melt-quenched amorphous Si0.57Hf0.29Pb0.14O1.86 by r²SCAN+rVV10 (remark: a learned potential made the glass) => harmonic heat capacity at 100 K 0.161 J g⁻¹ K⁻¹, harmonic heat capacity at 150 K 0.233 J g⁻¹ K⁻¹, harmonic heat capacity at 200 K 0.292 J g⁻¹ K⁻¹, harmonic heat capacity at 250 K 0.339 J g⁻¹ K⁻¹, harmonic heat capacity at 300 K 0.377 J g⁻¹ K⁻¹, harmonic heat capacity at 400 K 0.432 J g⁻¹ K⁻¹
amorphous SiO2, Cd on Si's site by DFT-HSE06 (remark: this method missed its lab check; a learned potential made the glass; HSE06 spreads holes too much in silica) => standard deviation of the vertical -1 → 0 trap level above the valence band edge, taken over sites 0.17 eV, standard deviation of the vertical -1 → -2 trap level above the valence band edge, taken over sites 0.85 eV, standard deviation of the vertical -2 → -1 trap level above the valence band edge, taken over sites 0.25 eV
amorphous SrTiO3, interstitial O, mean over sites by DFT-HSE06 (remark: this method missed its lab check; a learned potential made the glass; only 2 of 6 sites gave a value) => vertical charge transition level above the VBM, charge -1 to 0 0.04 eV, E_CBM − ε_vert(-1→0) 4.86 eV
melt-quenched amorphous Al0.62Si0.38O1.69 by r²SCAN+rVV10 (remark: a learned potential made the glass) => density 2.728 g/cm³, elastic modulus 106.552 GPa, average cation coordination number 4.266, average bond length d_avg 1.736 Å, formation energy -3.078 eV per atom
amorphous Sn51Zn35In14 oxide by r²SCAN+rVV10 (remark: a learned potential made the glass; this method failed its lab check; its conductivities tend to be low) => Allen-Feldman thermal conductivity at 300 K 0.794 W/mK, heat diffusivity at 300 K 0.312 mm²/s
melt-quenched amorphous S0.85Sn0.1Si0.05 by r²SCAN+rVV10 (remark: a learned potential made the glass; this method failed its lab check; its conductivities tend to be low) => Allen-Feldman thermal conductivity at 300 K 0.168 W/mK, heat diffusivity at 300 K 0.123 mm²/s
melt-quenched amorphous silicon tantalum titanium oxynitride (Si0.75Ta0.16Ti0.09O1.062N0.679) by a learned potential => density 3.653 g/cm³, atomic number density 74.644 atoms/nm³, average cation coordination number 4.233
melt-quenched amorphous BNH (atomic ratio B:N:H = 68:5:27, density 1.881 g/cm³) by r²SCAN+rVV10 (remark: a learned potential made the glass; the alloy has partly unmixed) => p 2.5 GPa
melt-quenched amorphous aluminum silicon oxynitride (Al0.51Si0.49O0.928N0.545) by r²SCAN+rVV10 (remark: a learned potential made the glass) => Cahill-Pohl minimum thermal conductivity at 300 K 1.4 W/mK, high-temperature minimum thermal conductivity (Cahill model) 1.9 W/mK, longitudinal acoustic velocity 8.32 km s⁻¹, transverse speed of sound 4.69 km s⁻¹
amorphous Ge36As28Te26S10 by r²SCAN+rVV10 (remark: a learned potential made the glass; this method failed its lab check; its conductivities tend to be low) => thermal conductivity (Allen-Feldman, 100 K) 0.157 W/mK, thermal conductivity (Allen-Feldman, 150 K) 0.166 W/mK, thermal conductivity (Allen-Feldman, 200 K) 0.170 W/mK, thermal conductivity (Allen-Feldman, 250 K) 0.172 W/mK, thermal conductivity (Allen-Feldman, 400 K) 0.175 W/mK, thermal conductivity (Allen-Feldman, 500 K) 0.175 W/mK
melt-quenched amorphous tin indium oxide (In/(Sn+In) = 0.42) by r²SCAN+rVV10 (remark: a learned potential made the glass) => clamped-ion relative permittivity 4.36, ε_static 14.9
amorphous Sb6Se94 by r²SCAN+rVV10 (remark: a learned potential made the glass) => density 4.380 g/cm³, elastic modulus 13.672 GPa, mean coordination number 2.080, average bond length d_avg 2.411 Å, formation energy 0.062 eV per atom
amorphous Hf52Sr39Y9 oxynitride with 7% N by r²SCAN+rVV10 (remark: a learned potential made the glass) => Cahill-Pohl minimum thermal conductivity at 300 K 0.77 W/mK, high-temperature minimum thermal conductivity (Cahill model) 0.84 W/mK, longitudinal acoustic velocity 4.48 km s⁻¹, transverse speed of sound 2.33 km s⁻¹
melt-quenched amorphous Se0.39Ge0.35Sb0.26 by r²SCAN+rVV10 (remark: a learned potential made the glass; this method failed its lab check; its conductivities tend to be low) => Allen-Feldman thermal conductivity at 300 K 0.181 W/mK, heat diffusivity at 300 K 0.128 mm²/s
amorphous Si19Ga15Se66 by r²SCAN+rVV10 (remark: a learned potential made the glass) => density 3.749 g/cm³, elastic modulus 14.743 GPa, mean coordination number 2.797, average bond length d_avg 2.345 Å, formation energy -0.435 eV per atom
melt-quenched amorphous Al0.29Hf0.28La0.27Y0.16O1.64 by r²SCAN with HSE06's shift (remark: a learned potential made the glass) => computed Tauc gap 5.691 eV, n at 633 nm 1.957